HSE run on tetragonal BaLa2CaS5 (I4/mcm) finished: calculated smallest direct gap = 2.066 eV
GGA-PBEsol run on tetragonal Mg3Y4Ag (P4/mmm), biaxially strained by -1% in the (110) plane finished: volume = 25.1 Å³ per atom
MACE-MPA-0 (machine-learned potential) run on orthorhombic Ta6W5Al (Immm) finished: bulk modulus = 277 GPa
HSE run on orthorhombic Hf5ZrAlAs2 (Amm2) finished: formation energy = -0.73 eV per atom